Simulation summary

Formula	Space group	Case	Theory	Remark	Result
alpha-Al2O3	R-3c	C on Al's site next to Zn on Al's site, charge +2, C1 symmetry, local vibrational mode: the highest of 3, mainly a stretch of O-C	RPBE at r2SCAN's lattice	its lab check passed, but had no case like this	harmonic wavenumber 1420 cm-1
gaseous SiH(OH)	-	name: hydrido(hydroxo)silicon	ωB97X-D3(BJ)	-	harmonic wavenumber (mode 1 of 6 in ascending order) 672 cm-1; harmonic wavenumber (mode 2 of 6 in ascending order) 809 cm-1; harmonic wavenumber (mode 3 of 6 in ascending order) 875 cm-1; harmonic wavenumber (mode 4 of 6 in ascending order) 968 cm-1; harmonic wavenumber (mode 5 of 6 in ascending order) 2045 cm-1; harmonic wavenumber (mode 6 of 6 in ascending order) 3889 cm-1
diamond-cubic Ge	Fd-3m	S on Ge's site next to Sb on Ge's site, at the measured lattice, charge +1, C3v symmetry, local vibrational mode: the only one, 2-fold degenerate	r²SCAN	-	harmonic wavenumber 305 cm-1; harmonic wavenumber (64-site cell, one k-point) 305 cm-1; harmonic wavenumber (³⁴S in place of ³²S at the defect's S) 300 cm-1
gaseous TaOBr2⁺	-	singlet, cation of: dibromooxotantalum	ωB97X-D3(BJ)	-	harmonic wavenumber (mode 1 of 6 in ascending order) 77 cm-1; harmonic wavenumber (mode 2 of 6 in ascending order) 166 cm-1; harmonic wavenumber (mode 3 of 6 in ascending order) 220 cm-1; harmonic wavenumber (mode 4 of 6 in ascending order) 315 cm-1; harmonic wavenumber (mode 5 of 6 in ascending order) 342 cm-1; harmonic wavenumber (mode 6 of 6 in ascending order) 1096 cm-1
hydroxylated m-ZrO₂(1̄11) (4.5 μ-OH per nm²)	-	band of the bend of OH bonded to two Zr (the 2nd highest in wavenumber of 4 such; one mode per cell) at the reacting site after the step O-H* + MoO2Cl2 → O-MoO2Cl* + HCl, 1.3 nm² cell	r2SCAN+rVV10	such values missed their lab check in r2SCAN+rVV10; the product may have lower forms	harmonic wavenumber 785 cm-1; harmonic wavenumber with D in place of H 580 cm-1
Si(100)-(2×1), with one NH2 and one H on each dimer, and every NH2 on the same side of the row	-	band of the symmetric N-H stretch of NH2 bonded to Hf and Si (one mode per cell) at the reacting site after the step N-H* + HfCl4 → N-HfCl3* + HCl, 1.2 nm² cell	r2SCAN+rVV10	the product may have lower forms	harmonic wavenumber 3404 cm-1; anharmonic wavenumber (Morse estimate) 3245 cm-1; harmonic wavenumber with D in place of H 2461 cm-1
zinc-blende AlAs	F-43m	interstitial H, charge +1, Cs but nearly C3v symmetry, local vibrational mode: the 6th highest of 6, in a phonon gap	r²SCAN	its lab check passed, but had no case like this	harmonic wavenumber 242 cm-1
Si2N2O	Cmc21	N on O's site, charge -1, Cs symmetry, local vibrational mode: the 2nd highest of 2, in a phonon gap	PBEsol at r2SCAN's lattice	its lab check passed, but had no case like this; may lie within the host's longitudinal optical band	harmonic wavenumber 791 cm-1
α-cristobalite SiO2(101) with 4.9 single silanols per nm²	-	band of the twist of CH2 bonded to C and Si (mixed with the rock of CH3 bonded to C; the higher in wavenumber of 2 such; one mode per cell) at the reacting site after the step O-H* + Si(nPr)Cl3 → O-Si(nPr)Cl2* + HCl, 1.6 nm² cell	r2SCAN+rVV10	such values missed their lab check in r2SCAN+rVV10; the product may have lower forms	harmonic wavenumber 1233 cm-1; harmonic wavenumber with D in place of H 1002 cm-1
GaN	-	complex of an interstitial H atom and an interstitial F atom, charge 0, Cs symmetry, local vibrational mode: the 6th highest of 8, in a phonon gap	r²SCAN	its lab check passed, but had no case like this	harmonic wavenumber 521 cm-1; harmonic wavenumber (D in place of the defect's H) 468 cm-1; harmonic wavenumber (¹⁵N in place of ¹⁴N at an N 1.01 Å from the defect's H) 511 cm-1
Si0.5Ge0.5(100)-(2×1), with one H on each dimer atom	-	band of the symmetric Hf-Cl stretch of Cl bonded to Hf (one mode per cell) at the reacting site after the step Si-H* + HfCl4 → Si-HfCl3* + HCl, 1.2 nm² cell	GGA-PBEsol	one random arrangement of the alloy; the product may have lower forms	harmonic wavenumber 374 cm-1
gaseous RhCl2⁺	-	quintet, cation of: rhodium dichloride	ωB97X-D3(BJ)	a ground state's spin is unsure	harmonic wavenumber (mode 1 of 3 in ascending order) 56 cm-1; harmonic wavenumber (mode 2 of 3 in ascending order) 421 cm-1; harmonic wavenumber (mode 3 of 3 in ascending order) 484 cm-1
4H-SiC	P63mc	Ga on Si's site next to interstitial C, 4H polytype, charge -1, Cs symmetry, local vibrational mode: the highest of 2, mainly a stretch of C-C	r²SCAN	-	harmonic wavenumber 1580 cm-1; harmonic wavenumber (¹³C in place of ¹²C at the defect's C) 1550 cm-1; harmonic wavenumber (¹³C in place of ¹²C at a C 1.34 Å from the defect's C) 1550 cm-1
gaseous RuCl3⁺	-	triplet, cation of: ruthenium trichloride	ωB97X-D3(BJ)	-	harmonic wavenumber (mode 1 of 6 in ascending order) 43 cm-1; harmonic wavenumber (mode 2 of 6 in ascending order) 118 cm-1; harmonic wavenumber (mode 3 of 6 in ascending order) 118 cm-1; harmonic wavenumber (mode 4 of 6 in ascending order) 461 cm-1; harmonic wavenumber (mode 5 of 6 in ascending order) 530 cm-1; harmonic wavenumber (mode 6 of 6 in ascending order) 530 cm-1
β-Si₃N₄	-	complex of a Mg dopant on a Si site and a Hf dopant on a Si site, charge 0, C1 symmetry, local vibrational mode: the 2nd highest of 4, mostly of atoms other than the defect's Mg	r²SCAN	may lie within the host's longitudinal optical band	harmonic wavenumber 1171 cm-1; harmonic wavenumber (¹⁵N in place of ¹⁴N at an N 1.92 Å from the defect's Mg) 1154 cm-1
gaseous P4	-	name: tetraphosphorus	ωB97X-D3(BJ)	-	harmonic wavenumber (mode 1 of 6 in ascending order) 410 cm-1; harmonic wavenumber (mode 2 of 6 in ascending order) 410 cm-1; harmonic wavenumber (mode 3 of 6 in ascending order) 518 cm-1; harmonic wavenumber (mode 4 of 6 in ascending order) 518 cm-1; harmonic wavenumber (mode 5 of 6 in ascending order) 518 cm-1; harmonic wavenumber (mode 6 of 6 in ascending order) 678 cm-1
monoclinic HfO2	P21/c	Ba on Hf's site next to N on O's site, charge -1, at a 3-fold site of O, C1 symmetry, local vibrational mode: the only one, mainly a stretch of O-N	r²SCAN	its lab check passed, but had no case like this	harmonic wavenumber 902 cm-1; harmonic wavenumber (¹⁵N in place of ¹⁴N at the defect's N) 883 cm-1; harmonic wavenumber (¹⁸O in place of ¹⁶O at an O 1.50 Å from the defect's N) 888 cm-1
gaseous ZnHI	-	name: hydridoiodozinc	ωB97X-D3(BJ)	-	harmonic wavenumber (mode 1 of 4 in ascending order) 274 cm-1; harmonic wavenumber (mode 2 of 4 in ascending order) 422 cm-1; harmonic wavenumber (mode 3 of 4 in ascending order) 423 cm-1; harmonic wavenumber (mode 4 of 4 in ascending order) 1975 cm-1
bixbyite Y₂O₃	-	interstitial H atom, charge -1, C3 symmetry, local vibrational mode: the highest of 2, 2-fold degenerate	HSE06 at r2SCAN's lattice	-	harmonic wavenumber 1134 cm-1
gaseous HfO(OH)	-	name: hydroxooxohafnium	ωB97X-D3(BJ)	-	harmonic wavenumber (mode 1 of 6 in ascending order) 189 cm-1; harmonic wavenumber (mode 2 of 6 in ascending order) 482 cm-1; harmonic wavenumber (mode 3 of 6 in ascending order) 510 cm-1; harmonic wavenumber (mode 4 of 6 in ascending order) 670 cm-1; harmonic wavenumber (mode 5 of 6 in ascending order) 957 cm-1; harmonic wavenumber (mode 6 of 6 in ascending order) 3954 cm-1
gaseous AsOBr2⁻	-	singlet, anion of: dibromooxoarsenic	ωB97X-D3(BJ)	-	harmonic wavenumber (mode 1 of 6 in ascending order) 78 cm-1; harmonic wavenumber (mode 2 of 6 in ascending order) 162 cm-1; harmonic wavenumber (mode 3 of 6 in ascending order) 191 cm-1; harmonic wavenumber (mode 4 of 6 in ascending order) 247 cm-1; harmonic wavenumber (mode 5 of 6 in ascending order) 267 cm-1; harmonic wavenumber (mode 6 of 6 in ascending order) 998 cm-1
gaseous NiHI⁻	-	doublet, anion of: hydridoiodonickel	ωB97X-D3(BJ)	-	harmonic wavenumber (mode 1 of 4 in ascending order) 217 cm-1; harmonic wavenumber (mode 2 of 4 in ascending order) 435 cm-1; harmonic wavenumber (mode 3 of 4 in ascending order) 438 cm-1; harmonic wavenumber (mode 4 of 4 in ascending order) 1706 cm-1
clean Si0.75Ge0.25(001)-2×1	-	band of the bend of SiH bonded to Ge and two Si (2 modes per cell) at the reacting site after the step SiH2Cl2(g) → SiHCl2* + H* (at the two atoms of one dimer (bare Si and bare Si)), 2.4 nm² cell	rev-vdW-DF2	the product may have lower forms	harmonic wavenumber (intensity-weighted mean) 586 cm-1
hydroxyl-terminated bixbyite In₂O₃(111) with 3.4 bridging OH groups per square nanometer	-	band of the O-H stretch of OH bonded to three In (one mode per cell) at the reacting site before the step O-H* + MoO2Cl2 → O-MoO2Cl* + HCl, 1.8 nm² cell	GGA-PBEsol	such values missed their lab check in r2SCAN+rVV10	harmonic wavenumber 3686 cm-1
ZnO	-	complex of an interstitial H atom and a Mg dopant on a Zn site, charge +1, Cs symmetry, local vibrational mode: the 3rd highest of 7 found about its light atoms, a bend or wag of H across its bond to O	r²SCAN	-	harmonic wavenumber 637 cm-1; harmonic wavenumber (¹⁸O in place of ¹⁶O at an O 0.97 Å from the defect's H) 634 cm-1
monoclinic HfZrO₄	Pc	complex of an interstitial H atom and a vacant O site, polar orthorhombic phase, Hf and Zr in alternate (001) planes, charge -1, at a 4-fold site of O, C1 symmetry, local vibrational mode: the 2nd highest of 2	RPBE at r2SCAN's lattice	-	harmonic wavenumber 1123 cm-1
diamond (C)	-	complex of an interstitial H atom and a substitutional Be impurity, charge -1, Cs symmetry, local vibrational mode: the 2nd highest of 3	RPBE at r2SCAN's lattice	-	harmonic wavenumber 1881 cm-1
GaAs	-	complex of a Si dopant on a Ga site and a Si dopant on an As site, charge 0, C3v symmetry, local vibrational mode: the highest of 4, shared by the defect's Si and Si	RPBE at r2SCAN's lattice	-	harmonic wavenumber (64-site cell, one k-point) 465 cm-1